Computed values

compound & space group & theory & result \\
\hline
Pd3ZnSb & P21/m & r2SCAN & interband ε2 at 3 eV 10; interband ε2 at 5 eV 7.1 \\
ZrNbTc2 & P4/mmm & r2SCAN & interband ε2 at 3 eV 31; interband ε2 at 5 eV 17 \\
Ba5Zn3 & P4/mmm & r2SCAN+rVV10 & interband ε2 at 3 eV 4.5; interband ε2 at 5 eV 2.8 \\
Cs5Hg19 & I4/m & r2SCAN & interband ε2 at 3 eV 13; interband ε2 at 5 eV 2.7 \\
CaPtAuAl2 & P4/nmm & r2SCAN & interband ε2 at 3 eV 4.5; interband ε2 at 5 eV 6.2 \\
trigonal SrCaCu2Sb2 & P-3m1 & r2SCAN & interband ε2 at 3 eV 9.6; interband ε2 at 5 eV 6.0 \\
orthorhombic Pd3Se & Immm & r2SCAN & interband ε2 at 0.5 eV 49; interband ε2 at 0.75 eV 28; interband ε2 at 1 eV 23; interband ε2 at 1.25 eV 24; interband ε2 at 1.5 eV 22; interband ε2 at 2 eV 20 \\
CrB-type NdGa & - & r2SCAN & interband ε2 at 0.5 eV 30; interband ε2 at 0.75 eV 27; interband ε2 at 1 eV 26; interband ε2 at 1.25 eV 20; interband ε2 at 1.5 eV 15; interband ε2 at 2 eV 14 \\
hexagonal InGa3 & P63/mmc & r2SCAN & interband ε2 at 3 eV 3.4; interband ε2 at 5 eV 0.87 \\
rhombohedral BaYS2 & R-3m & r2SCAN+rVV10 & interband ε2 at 0.5 eV 6.9; interband ε2 at 0.75 eV 2.8; interband ε2 at 1 eV 1.6; interband ε2 at 1.25 eV 1.0; interband ε2 at 1.5 eV 0.67; interband ε2 at 2 eV 0.44 \\
tetragonal MgZr2Ni9 & P4/mmm & r2SCAN & interband ε2 at 0.5 eV 28; interband ε2 at 0.75 eV 17; interband ε2 at 1 eV 25; interband ε2 at 1.25 eV 34; interband ε2 at 1.5 eV 52; interband ε2 at 2 eV 37 \\
cubic VCr2Ru & F-43m & r2SCAN & interband ε2 at 3 eV 28; interband ε2 at 5 eV 12 \\